{"compound": "bare W(110) slab", "system": "tetrakis(dimethylamido)molybdenum adsorbed on a full inhibitor layer of acetylacetone (enol) (bound by Hacac → C5H7O2* + ½ H2; 2.7 per nm²), less one molecule per cell,, 1.48 nm² cell", "method": "transition-state theory on r²SCAN+rVV10", "remark": "not checked against measurements; it binds more strongly between the inhibitors; rates may be too high at low temperature; with estimated vibrations", "activation energy of non-dissociative desorption at 250 °C (Arrhenius) [eV]": 1.02, "log₁₀ of the Arrhenius prefactor for desorption of the intact molecule, in s⁻¹, at 250 °C": 18.6, "150 °C rate constant for desorption as the intact molecule, as log10(k/s⁻¹)": 6.4, "250 °C rate constant for desorption as the intact molecule, as log10(k/s⁻¹)": 8.8, "350 °C rate constant for desorption as the intact molecule, as log10(k/s⁻¹)": 10.3}
{"compound": "methylated a-SiO2 (SiOCH model) with 2.8 Si-CH3 and 1.4 OH per nm²", "system": "bis(acetylacetonato)dicarbonylruthenium adsorbed on a full inhibitor layer of bis(dimethylamino)dimethylsilane (bound by SiMe2(NMe2)2 + H* → SiC4H12N* + C2H7N; 0.7 per nm²), 1.45 nm² cell", "method": "transition-state theory on rev-vdW-DF2//r²SCAN+rVV10", "remark": "not checked against measurements; one patch of a glass that a learned potential made; the slab may have a lower form; with estimated vibrations", "activation energy of non-dissociative desorption at 250 °C (Arrhenius) [eV]": 0.61, "150 °C rate constant for desorption as the intact molecule, as log10(k/s⁻¹)": 11.4, "250 °C rate constant for desorption as the intact molecule, as log10(k/s⁻¹)": 12.8}
{"compound": "β-Si3N4(0001) with 6.0 OH/nm² and 6.0 NH/nm²", "system": "HfCl4 adsorbed on a full inhibitor layer of bis(dimethylamino)dimethylsilane (bound by SiMe2(NMe2)2 + H* → SiC4H12N* + C2H7N; 2.0 per nm²), 1.50 nm² cell", "method": "transition-state theory on r²SCAN+rVV10", "remark": "not checked against measurements; the slab has a lower form; with estimated vibrations", "activation energy of non-dissociative desorption at 250 °C (Arrhenius) [eV]": 0.82, "log₁₀ of the Arrhenius prefactor for desorption of the intact molecule, in s⁻¹, at 250 °C": 18.1, "150 °C rate constant for desorption as the intact molecule, as log10(k/s⁻¹)": 8.3, "250 °C rate constant for desorption as the intact molecule, as log10(k/s⁻¹)": 10.2, "350 °C rate constant for desorption as the intact molecule, as log10(k/s⁻¹)": 11.5}
{"compound": "amorphous HfO2 with 6.7 OH per nm²", "system": "(cyclopentadienyl)tris(dimethylamido)hafnium adsorbed on a full inhibitor layer of trimethoxy(propyl)silane (bound by Si(nPr)(OMe)3 + H* → SiC5H13O2* + CH4O; 2.5 per nm²), less one molecule per cell,, 1.19 nm² cell", "method": "transition-state theory on ωB97M-V//r²SCAN+rVV10", "remark": "not checked against measurements; one patch of a glass that a learned potential made; with estimated vibrations", "activation energy of non-dissociative desorption at 250 °C (Arrhenius) [eV]": 1.07, "150 °C rate constant for desorption as the intact molecule, as log10(k/s⁻¹)": 6.3, "250 °C rate constant for desorption as the intact molecule, as log10(k/s⁻¹)": 8.8, "350 °C rate constant for desorption as the intact molecule, as log10(k/s⁻¹)": 10.4}